Calculated properties

When 10H-SiC in P3m1 is calculated with DFT (PBEsol), the low-frequency dielectric constant is 10.6. Experimentally, SiC (phase not stated) has a static permittivity of 9.7 (298 K).
When hexagonal WMoTe4 in P-6m2 is calculated with rev-vdW-DF2, the volume per atom is 25.4 Å³ per atom.
When Y3TiN4 in Pm-3m is calculated with SevenNet-l3i5 (machine-learned potential), the polycrystalline shear modulus in the Voigt-Reuss-Hill approximation is 109.1 GPa, the aggregate Young's modulus Y (VRH) is 274.7 GPa, the c11 is 342.2 GPa, the c12 is 113.9 GPa and the c44 is 105.8 GPa.
When orthorhombic TiPdSi2 in Pmc21 (+3% (001) biaxial strain) is calculated with PET-OMat-S (machine-learned potential), the energy relative to the unstrained structure is 14.13 meV/atom and the average in-plane normal stress (+ tensile, − compressive) is 4.774 GPa.
We ran HSEsol on an ultrathin sheet of Pb3GeSSe2Te (uniaxially strained by +1.5% along a shortest lattice vector, transverse dimensions unchanged) (remark: doubtful) and found that its E_vac − E_VBM is 5.08 eV.
When orthorhombic YNbO4 in Cmmm (pressure: 6 GPa) is calculated with DFT (PBE), the effective mass of electrons is 0.85 m_0.
We ran DFT (PBEsol) on LaCuOSe in P4/nmm (remark: without LO-TO splitting) and found that its highest optical phonon frequency at Γ is 437 1/cm.
When rhombohedral ScBiO3 in R3c is calculated with LAK (remark: doubtful: it includes the strain energy of another functional's geometry), the formation enthalpy is -2.60 eV/atom.